According to r2SCAN+rVV10, a Sb atom (in BrHOSb; bonded to O and Br, and to O of the surface) of the adsorbed product of the step O-SbBr2* + H2O → O-SbBr(OH)* + HBr (earlier: SbBr3 binds at O-H and loses Br as HBr) on α-cristobalite SiO2(101) with 4.9 Q³ silanols/nm² (coverage = 0.61/nm2) (remark: the product may have lower forms) has a d(Sb–O) of 1.94 angstrom, a d(Sb–Br) of 2.55 angstrom, a bond length between adsorbate Sb and surface O of 1.93 angstrom and a height above the topmost non-hydrogen atom of the adsorbate-free surface of 1.5 angstrom.